First-principles data

V4FeRu5 intermetallic in P4/mmm by r2SCAN -> average net Bader charge per V atom 1.13 e, average net Bader charge per Fe atom 0.49 e, average net Bader charge per Ru atom -1.01 e
calcium rhodium antimonide (CaRh4Sb2) in P4_2/mnm by r2SCAN -> average net Bader charge per Ca atom 1.42 e, average net Bader charge per Rh atom -0.43 e, average net Bader charge per Sb atom 0.16 e
PdAu3 intermetallic in I4/mmm by r2SCAN -> average net Bader charge per Pd atom 0.09 e, average net Bader charge per Au atom -0.03 e
Ba4PHS2 in Imma by r²SCAN+rVV10 -> average net Bader charge per Ba atom 1.40 e, average net Bader charge per P atom -1.89 e, average net Bader charge per H atom -0.78 e, average net Bader charge per S atom -1.47 e
CaScPt2Zn2 in P-3m1 by r2SCAN -> average net Bader charge per Ca atom 1.44 e, average net Bader charge per Sc atom 1.65 e, average net Bader charge per Pt atom -1.60 e, average net Bader charge per Zn atom 0.06 e
strontium calcium copper silicide (SrCaCu2Si2) in P-3m1 by r2SCAN -> average net Bader charge per Sr atom 1.38 e, average net Bader charge per Ca atom 1.43 e, average net Bader charge per Cu atom -0.62 e, average net Bader charge per Si atom -0.78 e
Rb3YAs2O8 in P-3m1 by r2SCAN -> average net Bader charge per Rb atom 0.87 e, average net Bader charge per Y atom 2.32 e, average net Bader charge per As atom 2.81 e, average net Bader charge per O atom -1.32 e
rubidium lithium lead chloride (RbLiPbCl4) in P2_1/m by r²SCAN+rVV10 -> average net Bader charge per Rb atom 0.87 e, average net Bader charge per Li atom 0.89 e, average net Bader charge per Pb atom 1.35 e, average net Bader charge per Cl atom -0.78 e
strontium iron rhodium oxide (Sr3FeRhO7) in I4mm by r²SCAN+U -> average net Bader charge per Sr atom 1.61 e, average net Bader charge per Fe atom 1.93 e, average net Bader charge per Rh atom 1.72 e, average net Bader charge per O atom -1.21 e
Fe4Rh intermetallic in I4/m by r2SCAN -> average net Bader charge per Fe atom 0.19 e, average net Bader charge per Rh atom -0.77 e
Hf4AsTe5 in C2/m by r²SCAN+rVV10 -> average net Bader charge per Hf atom 1.70 e, average net Bader charge per As atom -1.94 e, average net Bader charge per Te atom -0.97 e
Y3InO6 in R-3 by r2SCAN -> average net Bader charge per Y atom 2.22 e, average net Bader charge per In atom 1.94 e, average net Bader charge per O atom -1.43 e
hafnium titanium arsenide (HfTiAs2) in R3m by r2SCAN -> average net Bader charge per Hf atom 1.72 e, average net Bader charge per Ti atom 1.39 e, average net Bader charge per As atom -1.56 e
Hf2Pd3Au intermetallic in P4mm by r2SCAN -> average net Bader charge per Hf atom 1.82 e, average net Bader charge per Pd atom -0.88 e, average net Bader charge per Au atom -0.99 e
TiTa8Nb2 intermetallic in C2/m by r2SCAN -> average net Bader charge per Ti atom 0.99 e, average net Bader charge per Ta atom -0.15 e, average net Bader charge per Nb atom 0.11 e
barium europium aluminum oxide (BaEuAl4O8) in P-31m by r2SCAN -> average net Bader charge per Ba atom 1.59 e, average net Bader charge per Eu atom 1.66 e, average net Bader charge per Al atom 2.56 e, average net Bader charge per O atom -1.68 e
Na2Lu3Te4O12I3 in P2/c by r2SCAN -> average net Bader charge per Na atom 0.88 e, average net Bader charge per Lu atom 2.30 e, average net Bader charge per Te atom 2.25 e, average net Bader charge per I atom -0.65 e, average net Bader charge per O atom -1.31 e
LuSrSi4N7 in P6_3mc by r2SCAN -> average net Bader charge per Sr atom 1.57 e, average net Bader charge per Lu atom 2.13 e, average net Bader charge per Si atom 3.15 e, average net Bader charge per N atom -2.33 e
ZrRhIn2 intermetallic in I4/mmm by r2SCAN -> average net Bader charge per Zr atom 1.46 e, average net Bader charge per Rh atom -1.05 e, average net Bader charge per In atom -0.21 e
Ba5Sr2Ag intermetallic in Pbam by r2SCAN -> average net Bader charge per Ba atom 0.27 e, average net Bader charge per Sr atom 0.31 e, average net Bader charge per Ag atom -1.86 e
barium bismuth copper telluride (BaBiCuTe3) in P2_1/m by r²SCAN+rVV10 -> average net Bader charge per Ba atom 1.38 e, average net Bader charge per Bi atom 0.90 e, average net Bader charge per Cu atom 0.17 e, average net Bader charge per Te atom -0.82 e
K5HF4 in R-3m by r2SCAN -> average net Bader charge per K atom 0.85 e, average net Bader charge per H atom -0.77 e, average net Bader charge per F atom -0.87 e
potassium sodium strontium bromide (KNaSrBr4) in Imma by r²SCAN+rVV10 -> average net Bader charge per K atom 0.85 e, average net Bader charge per Na atom 0.88 e, average net Bader charge per Sr atom 1.59 e, average net Bader charge per Br atom -0.83 e
rubidium yttrium hafnium selenide (Rb3Y3HfSe8) in R-3m by r²SCAN+rVV10 -> average net Bader charge per Rb atom 0.80 e, average net Bader charge per Y atom 1.97 e, average net Bader charge per Hf atom 2.15 e, average net Bader charge per Se atom -1.31 e
calcium vanadium oxide (Ca5VO6) in C2/m by r²SCAN+U -> average net Bader charge per Ca atom 1.51 e, average net Bader charge per V atom 1.47 e, average net Bader charge per O atom -1.51 e
SrIn4Ga2 intermetallic in Cmmm by r2SCAN -> average net Bader charge per Sr atom 1.40 e, average net Bader charge per In atom -0.08 e, average net Bader charge per Ga atom -0.55 e
Sr8InBi5 in I-4 by r²SCAN+rVV10 -> average net Bader charge per Sr atom 1.34 e, average net Bader charge per In atom -1.18 e, average net Bader charge per Bi atom -1.92 e
CsAuBrCl2 in I4/mmm by r²SCAN+rVV10 -> average net Bader charge per Cs atom 0.88 e, average net Bader charge per Au atom 0.55 e, average net Bader charge per Br atom -0.48 e, average net Bader charge per Cl atom -0.48 e
La2PtZn3Al4 intermetallic in P-4m2 by r2SCAN -> average net Bader charge per La atom 1.47 e, average net Bader charge per Pt atom -2.59 e, average net Bader charge per Zn atom -1.31 e, average net Bader charge per Al atom 0.90 e
lead magnesium plutonium oxide (PbMgPuO6) in P-31c by r2SCAN -> average net Bader charge per Pb atom 1.87 e, average net Bader charge per Mg atom 1.77 e, average net Bader charge per Pu atom 2.72 e, average net Bader charge per O atom -1.06 e
Rh5PdPt6 intermetallic in Immm by r2SCAN -> average net Bader charge per Rh atom 0.21 e, average net Bader charge per Pd atom 0.08 e, average net Bader charge per Pt atom -0.19 e
LiMgCl3 in C2/m by r2SCAN -> average net Bader charge per Li atom 0.92 e, average net Bader charge per Mg atom 1.74 e, average net Bader charge per Cl atom -0.89 e